DFT results

Within PBEsol Born charges, the cell's unreacted O-H bonds (3, held in place) around the step O-HfCl3* + N2H4 → O-HfCl2(NHNH2)* + HCl (earlier: HfCl4 binds at O-H and loses Cl as HCl) on hydroxylated (101) face of α-cristobalite SiO$_{2}$ with 4.9 OH nm⁻² present as single silanols (simulation cell of 1.6 nm²) (remark: not checked against measurements; rough, from few k-points) is found to have a total infrared stretching intensity before the reaction step, polarised perpendicular to the surface of 29 km/mol. Within PBEsol Born charges, the cell's unreacted N-H bonds (16, held in place) around the step N-HfCl3* + NH3 → N-HfCl2(NH2)* + HCl (earlier: HfCl4 binds at N-H and loses Cl as HCl) on (0001) surface of β-Si$_{3}$N$_{4}$ bearing 6.0 NH$_{2}$ and 6.0 NH per square nanometer (simulation cell of 1.5 nm²) (remark: not checked against measurements; the product may have lower forms; rough, from few k-points) is found to have a total integrated IR intensity of their stretching bands after the step (out-of-plane polarization) of 108 km/mol. Within PBEsol Born charges, the cell's unreacted Ge-H bonds (7, held in place) around the step Ge-H* + SiMe3(NMe2) → Ge-SiMe3* + HNMe2 on H-passivated Ge(100)-2×1 surface made up of H–Ge–Ge–H dimers (simulation cell of 1.3 nm²) (remark: not checked against measurements; the product may have lower forms; rough, from few k-points) is found to have a total integrated IR intensity of their stretching bands after the step (out-of-plane polarization) of 143 km/mol. Within PBEsol Born charges, the cell's unreacted Si-H bonds (4, held in place) around the step O-H* + SiMe3(NMe2) → O-SiMe3* + HNMe2 on Si(100)-(2×1), with one OH and one H on each dimer, and every OH on the same side of the row (1.2 nm² cell) (remark: not checked against measurements; rough, from few k-points) is found to have a total infrared stretching intensity before the reaction step, polarised perpendicular to the surface of 55 km/mol. The cell's unreacted C-H bonds (7, held in place) around the step SiH4(g) → SiH3* + H* (at two bonded surface atoms (bare Si and bare C)) on otherwise hydrogen-covered (11$\bar{2}$0) face of 4H-SiC (simulation cell of 1.1 nm²) was studied in PBEsol Born charges (remark: not checked against measurements; the product may have lower forms; rough, from few k-points), where its total integrated IR intensity of their stretching bands after the step (out-of-plane polarization) equals 1 km/mol. The cell's unreacted O-H bonds (13, held in place) around the step O-H* + MoOCl4 → O-MoOCl3* + HCl on hydroxylated α-Al$_{2}$O$_{3}$(0001) surface with 15.3 bridging OH groups per nm² (simulation cell of 1.4 nm²) was studied in PBEsol Born charges (remark: not checked against measurements; rough, from few k-points), where its total infrared stretching intensity before the reaction step, polarised perpendicular to the surface equals 86 km/mol.